Formula  Symmetry  Theory  3d-projected local density of states at the Fermi level per eV per vanadium atom  3d-projected local density of states at the Fermi level per eV per iron atom  3d-projected local density of states at the Fermi level per eV per cobalt atom
orthorhombic V2FeCo2  Cmc21  r²SCAN  0.64  0.48  0.45